First-principles data

| formula | space group | case | theory | result |
|---|---|---|---|---|
| CdHg₃Zn₃S₇ | R3m | - | r²SCAN | E_f -0.58 eV atom⁻¹ |
| Ga8P4As3Sb | P3m1 | - | GFN1-xTB (tight binding) | elastic constant C44 25.28 GPa; Hill-averaged Poisson ratio 0.314; empirically estimated Vickers hardness 4.021 GPa; longitudinal wave velocity of the polycrystalline aggregate 4.679 km s⁻¹; polycrystalline shear wave velocity 2.436 km s⁻¹; Debye temperature derived from elastic moduli 282.2 K |
| VCu5 | Cmmm | on the lattice of VIr5 | OFR2 | calculated E_gap 0.00 eV |
| Pd₂In₃ | P3̄m1 | ε_biax = +2.4% in the (0001) plane | HSE06 | density of states N(E) averaged over approximately E_F ± 0.2 eV 0.254 states/eV per atom |